Computed values

We ran SOGGA11 on Ag3Ge (Pm-3m) and found that its calculated electronic band gap is 0.0 eV. We ran HSE06 hybrid DFT on LaGaWO6 (No. 149) and found that its calculated electronic band gap is 4.2 eV. We ran HSE06 hybrid DFT on a sheet of Ga2TeSe and found that its calculated electronic band gap is 2.1 eV. We ran HSE06 hybrid DFT on Rb2PbHfSe4 (P-1) (P2/m order) and found that its calculated electronic band gap is 1.2 eV.